DFT results

Compound & Symmetry & Functional & Remark & Net magnetic moment [μB/atom] \\
\hline
Zr4Tl2C3 & P-3m1 & DFT-r2SCAN & - & 0.0 \\
CsRb2Bi2ScO6 & P-3m1 & DFT-r2SCAN & - & 0.0 \\
indium antimonide-IV & Cmcm & r²SCAN+rVV10 & - & 0.0 \\
TaW6Pt & P4/nmm & DFT-r2SCAN & - & 0.0 \\
Al18AsN17 & Fmm2 & DFT-r2SCAN & - & 0.0 \\
La3HfN4 & P2/c & DFT-r2SCAN & - & 0.0 \\
Tl2Al2W3MoO16 & P3m1 & r²SCAN+rVV10 & - & 0.0 \\
Hg2CdZnS4 & P2 & HSEsol & - & 0.0 \\
Mn2In2Ti4N5 & P-3m1 & DFT-r2SCAN & - & 0.0 \\
LaPt4Ga & Cmmm & DFT-r2SCAN & - & 0.0 \\
LiAgBeGeS4 & I-4 & DFT-HSE06 & - & 0.0 \\
Zr3Ge2C2 & R-3m & DFT-r2SCAN & - & 0.0 \\
Li12Cu5MgAl15Se7S25 & P1 & DFT-r2SCAN & - & 0.0 \\
α-quartz germanium dioxide & P3121 & DFT (LDA) & - & 0.0 \\
Mg2Pd5Si & Pbam & DFT-r2SCAN & - & 0.0 \\
Li2Cr2O7 & P-1 & r²SCAN+rVV10 & - & 0.0 \\
YPtAlO5 & Pbam & DFT-r2SCAN & - & 0.0 \\
Li3TaO4 (lithium orthotantalate) & Pnma & DFT-r2SCAN & - & 0.0 \\
Hf3C2Te2 & R-3m & r²SCAN+D4 & - & 0.0 \\
CsLiO & P21/c & optB86b-vdW & - & 0.0 \\
Be2NiAl2GeO8 & P21/c & r²SCAN+U & - & 0.0 \\
CoZnB & Cmcm & DFT-r2SCAN & - & 0.3 \\
MgAlSbTe & Pca21 & r²SCAN+rVV10 & - & 0.0 \\
Sr4PdSe3 & R-3m & r²SCANh & - & 0.0 \\
Ta3V2BeSi3 & Pnma & DFT-r2SCAN & - & 0.0 \\
Cu14MgO16 & P-1 & r²SCAN+U+rVV10 & the magnetic order is undecided & 0.0 \\
Ca8Cd7As6Se6 & Pm & r²SCAN+rVV10 & - & 0.0 \\
KAgGeF6 & P312 & DFT-HSE06 & - & 0.0 \\
ScInN2 & R-3m & DFT-r2SCAN & - & 0.0 \\
BaHf6N9 & P2/m & DFT-r2SCAN & the magnetic order is undecided & 0.0 \\
V2MoO8 & Cmm2 & r²SCAN+rVV10 & - & 0.0 \\
CsDyS2 & P63/mmc & r²SCAN+rVV10 & 4f moments left out & 0.0 \\